DFT results

Q: What does AM05 give for Ga<sub>3</sub>AlN<sub>3</sub>As (P3m1)?
A: The density of electronic states g(E) within roughly 0.2 eV on either side of the Fermi level is 0.132 states/eV per atom.

Q: What does GGA-PBEsol give for Cd<sub>2</sub>Mg<sub>2</sub>S<sub>3</sub>Te (R3m) (remark: doubtful: two programs disagree under PBEsol)?
A: The κ<sub>L</sub> along the c axis at 300 K is 1.620 W m-1 K-1.

Task: estimate the GGA-PBEsol result for Sc<sub>2</sub>InGaN<sub>4</sub> (P2/m) (+1.6% biaxial strain in the (001) plane).
Answer: strain energy E<sub>s</sub> 7.498 meV per atom and ⟨σ<sub>∥</sub>⟩ (tension positive) 6.937 GPa

Q: What does MS2 give for BaZn<sub>2</sub>Al (R-3m)?
A: The cell volume per atom is 24.7 Å^3/atom.

Task: estimate the GGA-PBEsol result for NiAu (P4/nmm).
Answer: formation energy 0.08 eV/atom

Task: estimate the GGA-PBEsol result for Au<sub>5</sub>Ag (Cmmm) (+0.5% uniaxial strain along [010]).
Answer: calculated band gap 0.00 eV

Q: What does r2SCAN+rVV10 give for Zr<sub>3</sub>S<sub>3</sub>Se<sub>2</sub>Te (P3m1)?
A: The a-axis length is 3.756 Å, the unit cell dimension c is 18.44 Å, the density ρ is 4.833 g/cm^3 and the ⟨d<sub>NN</sub>⟩ is 2.644 Å.

Q: What does HSE give for WNi<sub>6</sub>Sn (P4/mmm)?
A: The cell volume per atom is 12.1 Å^3/atom.

Task: estimate the optB88-vdW result for Ca<sub>4</sub>N<sub>2</sub>HI (R-3m) (remark: without LO-TO splitting).
Answer: highest optical phonon frequency at Γ 803 cm^-1

Task: estimate the optPBE-vdW result for MgScCu (I4mm).
Answer: softest optical mode frequency at q = 0 (negative if unstable) 168.2 cm^-1

Task: estimate the GGA-PBEsol result for LaLuSe3 (Pnma).
Answer: softest optical mode frequency at q = 0 (negative if unstable) 28.36 cm^-1, mean electronic dielectric constant ε<sub>∞</sub> 8.661 and static refractive index n(0) averaged over directions 2.943

Task: estimate the GGA-PBEsol result for NiZn2Si (I-4m2) (remark: without LO-TO splitting).
Answer: highest optical phonon frequency at Γ 267 cm^-1

Q: What does MS-PBEl give for Y<sub>3</sub>ZnAl<sub>3</sub>Si<sub>2</sub> (P-62m)?
A: The formation energy is -0.60 eV/atom.

Q: What does GGA-PBEsol give for Al<sub>2</sub>SiS (I-42d)?
A: The electron band mass is 0.33 m_e.

Task: estimate the HSE result for VIr2Rh (P4/mmm).
Answer: formation energy -0.57 eV/atom

Q: What does GGA-PBEsol give for YSeO<sub>3</sub>F (P2<sub>1</sub>/m)?
A: The cell volume per atom is 16.5 Å^3/atom.

Task: estimate the OFR2 result for ZrHfS<sub>3</sub>Te (P3m1) (+1% biaxial strain in the (0001) plane, other dimensions held).
Answer: density of electronic states g(E) within roughly 0.2 eV on either side of the Fermi level 0.223 states/eV per atom

Q: What does SOGGA give for Hf<sub>2</sub>ZrS<sub>6</sub> (Cm)?
A: The cell volume per atom is 21.4 Å^3/atom.

Q: What does r²SCAN give for AlPO4 (P21) (-2.4% biaxial strain in the (001) plane) (remark: without LO-TO splitting)?
A: The highest optical phonon frequency at Γ is 1265 cm^-1.

Q: What does CHGNet 0.3.0 (machine-learned potential) give for TaNbPt<sub>2</sub>Pd<sub>8</sub> (C2/m) (+4.5% uniaxial strain along [100], other dimensions held)?
A: The softest optical mode frequency at q = 0 (negative if unstable) is -40.44 cm^-1.

Task: estimate the r²SCAN result for Cs<sub>3</sub>F<sub>2</sub>Cl (P-3m1).
Answer: softest optical mode frequency at q = 0 (negative if unstable) 43.12 cm^-1

Task: estimate the PET-OMAD-S (machine-learned potential) result for Ba2SrCu3O6 (C2/m) (remark: without LO-TO splitting).
Answer: highest optical phonon frequency at Γ 454 cm^-1

Q: What does r²SCAN give for Li<sub>3</sub>LuBr<sub>6</sub> (R3)?
A: The directional harmonic mean hole mass ⟨1/m<sub>h</sub>*⟩⁻¹ is 0.984 m_e.

Q: What does HSE give for Ta2PtAl3 (R-3m)?
A: The calculated band gap is 0.00 eV.

Task: estimate the GGA-PBEsol result for CaSi<sub>3</sub>Ge (Fmm2).
Answer: cell volume per atom 18.9 Å^3/atom

Task: estimate the DFT-LDA result for HfAg2In (F-43m).
Answer: cell volume per atom 17.9 Å^3/atom

Q: What does MACE-MPA-0 (machine-learned potential) give for La4O4BrClI2 (I4mm)?
A: The VRH shear modulus G is 13.35 GPa, the polycrystalline Young's modulus (Hill) is 31.19 GPa, the highest zone-center phonon frequency of the computed cell is 501.9 cm^-1, the enthalpy of mixing ΔH<sub>mix</sub> from the P4mm end members La<sub>2</sub>O<sub>2</sub>ClI and La<sub>2</sub>O<sub>2</sub>BrI is 5.966 meV per atom, the VRH Poisson's ratio is 0.168 and the speed of sound (longitudinal, polycrystalline) is 2.504 km s⁻¹.

Task: estimate the optPBE-vdW result for Cd<sub>2</sub>OS (P3m1) (at 1 GPa).
Answer: cell volume per atom 21.2 Å^3/atom

Q: What does r²SCAN give for AcGaF6 (R-3m) (at 16 GPa)?
A: The cell volume per atom is 11.5 Å^3/atom.

Task: estimate the GGA-PBEsol result for Mg<sub>2</sub>Ga (P6<sub>3</sub>/mmc).
Answer: density of electronic states g(E) within roughly 0.2 eV on either side of the Fermi level 0.373 states/eV per atom, direction-averaged Drude plasma frequency 7.447 eV, ω<sub>p</sub> (basal plane) 7.464 eV, Drude plasma energy ħω_p along the c axis 7.413 eV, ρ × λ (directional average) 9.990 10⁻¹⁶ Ω m² and in-plane ρ<sub>0</sub> × λ (⊥ c) 10.21 10⁻¹⁶ Ω m²

Q: What does GGA-PBEsol give for Co<sub>3</sub>GaAl<sub>2</sub> (P4/mmm)?
A: The density of electronic states g(E) within roughly 0.2 eV on either side of the Fermi level is 0.556 states/eV per atom, the VRH shear modulus G is 109.1 GPa, the polycrystalline Young's modulus (Hill) is 276.2 GPa, the elastic stiffness c11 is 291.8 GPa, the elastic stiffness c12 is 150.8 GPa and the elastic stiffness c13 is 147.5 GPa.

Task: estimate the PBEsol+U result for Rb<sub>2</sub>VMnF<sub>6</sub> (Fm-3m).
Answer: largest on-site spin moment 4.432 μ_B